| Crystal | Symmetry | Method | Result |
|---|---|---|---|
| CaLa2Ni6 | P6/mmm | DFT (r2SCAN) | bulk resistivity times mean free path along the axis where the product is largest 28.2 ×10⁻¹⁶ Ω m² |
| Pa3As4 | #220 | DFT (r2SCAN) | magnetization 0.21 T; DOS spin polarization at EF 87 % |
| Y5Zr3 | #65 | DFT (r2SCAN) | average Bader charge of Y 0.78 e; average Bader charge of Zr -1.30 e |
| FeRh4Ir4 | I4/mmm | DFT (r2SCAN) | cell volume per atom 13.8 Å³/atom |